{"formula": "Fe2Sb3", "sg": "R-3c", "case": "+0.75% biaxial strain in the (0001) plane", "xc": "PBEsol+DMFT", "largest lasting moment of a d shell in the paramagnet [μB]": 0.459, "largest instantaneous moment of a d shell [μB]": 1.756, "mass enhancement of the quasiparticles": 1.528}
{"formula": "PbInZn4Hf6", "sg": "I4/mmm, #139", "case": "under biaxial strain of +2% in the (001) plane", "xc": "GGA-PBEsol", "density of states within about 0.4 eV of the Fermi level [states/eV per atom]": 0.755, "mean in-plane stress, positive in tension [GPa]": 2.395}